| crystal | case | functional | remark | result |
|---|---|---|---|---|
| single interstitial Ni atom in a-Zn₂SiO₄ | mean over cells' lowest sites | r2SCAN+rVV10 on r2SCAN geometries | not checked against measurements; a learned potential made the glass; charge or spin leaves the guest in some cells | ε(+1/0) − Ev 2.32 eV |
| hydroxylated (101) surface of α-cristobalite SiO₂, 4.9 OH nm⁻², all single silanols | reaction O-H* + Ni(iPr-amd)2 → O-Ni(iPr-amd)* + HiPr-amd (first ligand exchange; iPr-amd = N,N'-diisopropylacetamidinato), 1.63 nm² cell | ωB97M-V//r2SCAN+rVV10 | not checked against measurements; the path was followed in a higher electronic state | reaction energy from separated reactants to adsorbed products, before desorption -1.91 eV; E_des of the gaseous product 1.50 eV |
| monoclinic HfO₂ | C–Ca complex (C_O–Ca_Hf), charge 0, spin 1, on the O site with 3 Hf at a mean 2.08 Å, about C1 symmetry, nucleus: Hf with 6 O at 2.02 to 2.28 Å and 1 C at 2.51 Å, 2.51 Å from the atom with the most spin | DD-PBE0 on HSE06 geometries | the isotropic part lacks core polarization | A_iso(¹⁷⁷Hf) 45.5 MHz; axial part (A∥ − A_iso)/2 of the ¹⁷⁷Hf hyperfine tensor 4.61 MHz |
| Si₂H₆(ad) on a Mo(110) slab preloaded with 2.3 acac ligands per nm² | 1.75 nm² cell, acac: acetylacetonate | rev-vdW-DF2 | it may split as it lands; the layer has a lower arrangement that the search missed | minimum bond length from adsorbed-species silicon to surface molybdenum 2.54 Å; minimum bond length from adsorbed-species hydrogen to surface molybdenum 1.83 Å; d_max(Si-H) within the adsorbate 1.76 Å; r(Si–Si) within the adsorbate 2.36 Å |
| reaction Ta((CH3)3CN)(N(CH3)2)N* → Ta((CH3)3CN)N* + N(CH3)2* on N-terminated ε-TaN(10-11) | - | optB88-vdW//rev-vdW-DF2 | the same calculation in rev-vdW-DF2 missed its lab check | activation energy from the adsorbed reactant 0.93 eV |
| Be/Hf co-doped rocksalt GaN with 12.5% Be and 12.5% Hf on the cation sites | stress-free, one quasi-random Ga36Be6Hf6N48 cell | r2SCAN+rVV10 | - | mean Bader charge on Ga atoms 1.74 e; mean Bader charge on Hf atoms 2.45 e; mean Bader charge on Be atoms 1.73 e; mean Bader charge on N atoms -1.82 e |
| HfS₂ (P-3m1) with Ta replacing 11.1% of the Hf atoms, i.e. 1.7×10²¹ Ta atoms per cm³ | bulk layered crystal, periodic array of neutral dopants, at the undoped r2SCAN+rVV10 lattice, no spin-orbit coupling | HSE06 on r2SCAN+rVV10 geometries | not checked against measurements; unreliable, as the coarse k-mesh may polarize the carriers falsely; its carriers are neither clearly free nor bound | total magnetic moment per dopant 1 μ_B; local magnetization on Ta 0.41 μ_B; magnetization on the sites adjacent to Ta -0.01 μ_B |
| sixth transition state in the aqueous cleavage of the Ge-O bond of GeF3-OSi(OH)3 (a cluster model of a silicate of Ge) by OH⁻ | 3 further explicit waters, etchant at 1 mol/L, associative path; at this point: Ge-O breaks | ωB97M-V/SMD//B3LYP-D4 | - | Ge(central)–O(leaving) Wiberg index 0.08; IAO charge on the central Ge atom 1.83 e; IAO atomic charge on the departing O atom -0.91 e |